| crystal | space group | case | theory | remark | result |
|---|---|---|---|---|---|
| hexagonal Laves phase Fe<sub>2</sub>Ti(10-10) slab | - | film thickness 4.0 Å | LDA | - | spin polarization around the Fermi energy -28.00 %; maximum site-projected spin moment 1.914 μB |
| O<sub>8</sub>Ti<sub>3</sub>V | Cmmm | neutral interstitial H (H<sub>i</sub>), periodic cell with 24 atoms | PBEsol | doubtful: the average over energy may be far from the value at the Fermi level itself, and can even change the other way | spin polarization around the Fermi energy 82.77 % |
| L12 Ni3Fe | Pm-3m | (111) surface, 8.1 Å film | LDA | doubtful | spin polarization around the Fermi energy -66.30 % |
| CrMoSi<sub>2</sub>(001) slab | P2<sub>1</sub> | film thickness 9.4 Å | PBEsol | - | spin polarization around the Fermi energy 22.70 % |
| Cu<sub>3</sub>Ni<sub>2</sub>(001) slab | Immm | film thickness 6.3 Å | PBE | doubtful | spin polarization around the Fermi energy -55.00 % |
| L10 FeNi(110) slab | - | film thickness 8.7 Å | PBEsol | doubtful | spin polarization around the Fermi energy -53.59 % |
| Au<sub>2</sub>NiPd(110) slab | P4/mmm | film thickness 8.3 Å | RPBE | - | spin polarization around the Fermi energy -73.45 %; maximum site-projected spin moment 0.716 μB |
| half-Heusler MnNiSb | F-43m | - | PBEsol | doubtful: the average over energy may be far from the value at the Fermi level itself, and can even change the other way | spin polarization around the Fermi energy 68.17 % |